Formula & Space group & System & Functional & Binding energy relative to the Fermi level [eV] & Core-level binding energy shift [eV] & Initial-state CLS [eV] & Final-state part of the XPS binding energy shift [eV] \\
\hline
Ti4CN3 & Pm-3m & N 1s core level, reference: TiN, in space group 225 & DFT (r2SCAN) & 397.04 & -0.13 & -0.10 & -0.03 \\
Cu2GeTe3 (copper germanium telluride) & Imm2 & Cu 2p core level, reference: copper, in space group 225 & DFT (r2SCAN) & 932.81 & 0.11 & -0.43 & 0.54 \\